Calculated properties

C1 N1 Sb2 Ti4 in P$\bar{3}$m1, No. 164 by r²SCAN+SOC -> E$_{f}$ -0.98 eV atom⁻¹
C3 Hf2 Mo1 in P3m1, No. 156 by MS2 -> calculated electronic band gap 0.00 eV
Ba2 O1 P2 Sr2 in I4/mmm, No. 139 by DFT-PBEsol -> B$_{0}$ 51 GPa
Al2 Co1 Ni2 Rh3 in Fmmm, No. 69 by PET-OMat-S (machine-learned potential) -> B$_{0}$ 190 GPa
SrO in P63/mmc by AFQMC -> atomization energy per atom 5.107 eV atom⁻¹; vs observed: SrO (Fm-3m): cohesive energy = 240 kcal/mol
ordered AlAs$_{0.8}$Sb$_{0.2}$ in I$\bar{4}$m2, No. 119 by optB88-vdW (remark: doubtful) -> conduction-band effective mass 0.36 m_0
Ag3 Bi1 K3 P1 in R3m, No. 160 by vdW-DF3-opt2 (remark: doubtful) -> conduction-band effective mass 0.26 m_0
Au2 Bi1 Cs4 Sb1 in Amm2, No. 38 by r²SCAN+rVV10+SOC -> V/N 41.4 Å^3/atom